DFT results

When CrICl2 in C2/m is calculated with r2SCAN+U (remark: the magnetic order is undecided), the magnetization M is 0.00 Bohr magnetons per atom.
We ran PBE on KLi3Bi in P-3m1 and found that its average volume per atom is 31.6 Å³/atom.
We ran r²SCAN on zincblende MnSb and found that its formation enthalpy is 0.09 eV per atom. In the lab, MnSb (hexagonal, P63/mmc) shows a formation enthalpy of -27.2 kJ/mol (298 K).
We ran r²SCAN on NaAgBr3 in P21/c and found that its mass density is 4.46 g/cc, its energy relative to competing phases is 13 meV per atom, its E_coh is 2.49 eV per atom and its electronic DOS g(EF) is 0.26 per eV per atom.
When CsPO3 in P212121 is calculated with DD-r2SCANH with spin-orbit coupling, the calculated energy gap is 9.79 eV.
When KTl2PdCl5 in Imm2 is calculated with r2SCAN+rVV10, the average volume per atom is 28.1 Å³/atom.
We ran HSE06 on CsMg4As3 in P4/mmm and found that its calculated Eg^dir is 1.88 eV.
We ran r2SCAN+rVV10 on CsNaBe2O3 in P-1 and found that its magnetization M is 0.00 Bohr magnetons per atom.
When elpasolite Cs2KAlF6 is calculated with r2SCAN0, the average volume per atom is 17.2 Å³/atom.
We ran r²SCAN on NaC4N3 in Pmmn and found that its formation enthalpy is 0.14 eV per atom.
When YBiI6 in P312 is calculated with HSE06, the calculated Eg^dir is 3.18 eV.
We ran r2SCAN+rVV10 on BeHAsO4·H2O in P1 and found that its average volume per atom is 10.2 Å³/atom.
When Na3GdBr6 in R-3 is calculated with r²SCAN, the formation enthalpy is -1.92 eV per atom.
We ran PBE on VNiP in Pnma and found that its average volume per atom is 11.7 Å³/atom.
We ran HSE06 on BaThTeO6 in P-6c2 and found that its calculated energy gap is 4.06 eV.
We ran r²SCAN on KCdAs in P4/nmm and found that its mass density is 4.54 g/cc, its energy relative to competing phases is -102 meV per atom and its E_coh is 2.16 eV per atom.
When CdTe2 in Pa-3 is calculated with r2SCAN+rVV10, the formation enthalpy is -0.31 eV per atom.
When CsCdBrCl2 in P4/mmm is calculated with a fit to the RPA's screening (on r2SCAN's bands), the inverse range of the dielectric screening is 1.25 Å⁻¹.
When MgB2O4 in P21 is calculated with r2SCAN0, the calculated Eg^dir is 9.29 eV, the mass density is 3.33 g/cc and the energy relative to competing phases is 39 meV per atom.
We ran r2SCAN+rVV10 on Zn2MnGa2N5 in P1 and found that its site magnetic moment (max.) is 1.60 Bohr magnetons, its magnetization is 0.00 T and its energetic preference for ferromagnetism over the lowest-lying alternative ordering is -6 meV per magnetic atom.
We ran r²SCAN on TaRe2B6 in R-3m and found that its average volume per atom is 9.3 Å³/atom.
When Li2CaGe in Fm-3m is calculated with PBE, the average volume per atom is 18.2 Å³/atom.
We ran r2SCAN+U on YFe2AsF4 in C2/m and found that its mass density is 4.16 g/cc and its energy relative to competing phases is 196 meV per atom.
When SrMgGeF6 in Pmn21 is calculated with r2SCAN+rVV10, the mass density is 3.94 g/cc, the energy relative to competing phases is 72 meV per atom and the E_coh is 4.90 eV per atom.